Calculated properties

formula; symmetry; system; method; remark; result; lab value
B4P3N; P-43m; -; PBE+D3; without LO-TO splitting; ω_max(Γ) 872 cm⁻¹; -
Si₅Ge₂CSn₂; Imm2; at 1.5 gigapascals; DFT-PBE; -; calculated Eg 0.00 eV; -
In6P5As; P3m1; -; GFN1-xTB (tight binding); -; "shear modulus (VRH average) 23.06 GPa; VRH-averaged elastic modulus E 61.88 GPa; elastic constant C11 97.50 GPa; elastic constant C12 51.31 GPa; elastic constant C13 42.28 GPa; elastic constant C33 120.6 GPa"; -
Mg₂CdPb; Pmm2; -; TPSS; doubtful: the k-mesh, or the interpolation on it, may be too coarse; "density of electronic states g(E) within roughly 0.2 eV on either side of the Fermi level 0.354 states/eV per atom; Fermi velocity averaged over the Fermi surface 9.733 10⁵ m/s"; -
Rb₂MnTe₂; Ibam; (001) plane strained biaxially by -2.25%, remaining dimensions unchanged; DFT-PBE; -; calculated Eg 1.00 eV; -
W₂Mo₂SSe₇; Pm; +1.5% isotropic strain within the (001) plane; PBE+D3(BJ); -; average volume per atom 19.9 A^3/atom; -
KBiHf2O6; I-42m; -; DFT-PBE; doubtful: it includes the strain energy of another functional's geometry; formation energy -2.66 eV atom⁻¹; -
V5Ge3; I4/mcm; -; PET-OMAD-S (machine-learned potential); -; formation energy -0.44 eV atom⁻¹; formation enthalpy -331.8 kJ/mol (tetragonal, 298 K)
ZrTiPd₂Si₄; Pm; -1% isotropic strain within the (100) plane; DFT-PBEsol; -; average volume per atom 15.3 A^3/atom; -
Lu2GaAlO6; Cm; -; DFT (LDA); doubtful: it includes the strain energy of another functional's geometry; formation energy -3.17 eV atom⁻¹; -
CsRbIn2Cl6; F-43m; -; HSE06@PBE; -; calculated Eg 2.11 eV; -
C14 TiZn2; P63/mmc; -3% biaxial strain in the (0001) plane; DFT-PBEsol; -; "E_strained − E_unstrained 24.44 meV atom⁻¹; mean biaxial stress (tension positive) -9.090 GPa"; -